DFT results

Co on W's site beside O on Se's site in free-standing monolayer 2H-WSe2; rev-vdW-DF2 (remark: not checked against measurements); formation energy when neutral (from hcp Co, O2 gas, bcc W and solid Se): 0.84 eV
free-standing 2H-MoS2 monolayer with an Re interstitial inside the layer; rev-vdW-DF2 (remark: the same atoms are lower as another defect; not checked against measurements); formation energy when neutral (from hcp Re): 5.25 eV
O_Te in the top Te plane paired with the nearest-site O_Te in the bottom plane of free-standing ML 2H-MoTe2; DFT-HSE06 (remark: a lower bound, as the guest's own compounds aren't counted; not checked against measurements); formation energy when neutral (Mo-rich, with O from O2 gas): -4.24 eV; formation energy when neutral (Te-rich, with O from O2 gas): -3.24 eV